cubic PtAl2 [Fm-3m], fluorite phase, relaxed tensile test along [111], constant confining pressure of 4 GPa, σ and ε referenced to the hydrostatically compressed crystal; r²SCAN (remark: past the first instability in r2SCAN); lateral strain normal to both the tensile axis and [1-10] at 30% elongation -9.0 %; lateral strain normal to both the tensile axis and [1-10] at 32.5% elongation -9.3 %; lateral strain normal to both the tensile axis and [1-10] at 33.8% elongation -9.5 %; lateral strain normal to both the tensile axis and [1-10] at 35% elongation -9.6 %; lateral strain normal to both the tensile axis and [1-10] at 36.2% elongation -9.8 %; lateral strain normal to both the tensile axis and [1-10] at 37.5% elongation -10.3 %
cubic ZrN [Fm-3m], [100] tensile test under a steady hydrostatic tensile preload of 2 GPa, otherwise free to deform, stress and strain zeroed after preloading; r²SCAN; transverse strain ε_[010] under an applied tensile strain of 1% -0.2 %; transverse strain ε_[010] under an applied tensile strain of 2.5% -0.4 %; transverse strain ε_[010] under an applied tensile strain of 5% -0.8 %; transverse strain ε_[010] under an applied tensile strain of 7.5% -1.1 %
Mo [Im-3m], ordered alloy formed by replacing 1 out of every 16 Mo atoms with Be, neutral Mo15Be supercell, space group Pm-3m, uniaxial tension along [100], transverse stresses relaxed; r²SCAN; lateral strain normal to both the tensile axis and [010] at 13.8% elongation -4.0 %; lateral strain normal to both the tensile axis and [010] at 15% elongation -4.6 %
tetragonal MgF2 [P4_2/mnm], rutile-type, [001] uniaxial tension, all other stress components relaxed; r²SCAN; lateral strain normal to both the tensile axis and [100] at 1% elongation -0.3 %; lateral strain normal to both the tensile axis and [100] at 2.5% elongation -0.7 %; lateral strain normal to both the tensile axis and [100] at 5% elongation -1.3 %; lateral strain normal to both the tensile axis and [100] at 7.5% elongation -2.0 %; lateral strain normal to both the tensile axis and [100] at 10% elongation -2.5 %; lateral strain normal to both the tensile axis and [100] at 12.5% elongation -3.1 %
BeSe [F-43m], in tension along [110], other stresses relaxed; r²SCAN; transverse strain ε_[001] under an applied tensile strain of 30% -12.5 %
orthorhombic IrSi [Pnma], structure type MnP, lattice parameters b < a < c, [100] tensile test under uniaxial stress conditions; r²SCAN; lateral strain normal to both the tensile axis and [010] at 6.2% elongation -0.2 %; lateral strain normal to both the tensile axis and [010] at 7.5% elongation 0.4 %
ZrSi2 [Cmcm], C49 structure, axes c < a < b, in tension along [001], other stresses relaxed; r²SCAN (remark: past the first instability in r2SCAN); lateral strain normal to both the tensile axis and [100] at 25% elongation -4.7 %; lateral strain normal to both the tensile axis and [100] at 27.5% elongation -4.9 %
cubic AlSb [F-43m], tensile loading in the [111] direction, uniaxial stress state; r²SCAN; transverse strain ε_[1-10] under an applied tensile strain of 15% -1.8 %; transverse strain ε_[1-10] under an applied tensile strain of 17.5% -1.8 %; transverse strain ε_[1-10] under an applied tensile strain of 20% -1.8 %